According to DFT (PBEsol), Cs2Au4AsP (space group Amm2) has a volume per atom of 32 Å³ per atom.